Hg$_{2}$STe (space group I$\bar{4}$2d), $\mathrm{Vac_{Te}}^{0}$, cell size N$_{atoms}$ = 32
functional: PBEsol
mean outward shift of the defect site's first shell of neighbours: -0.132 Å
largest shift of a host atom: 1.108 Å

Cd6HgTe7 (space group R3m), neutral Te-on-Cd antisite (site 5 of 6), 42-atom cell
functional: HSE06
mean outward shift of the defect site's first shell of neighbours: 0.176 Å
largest shift of a host atom: 0.363 Å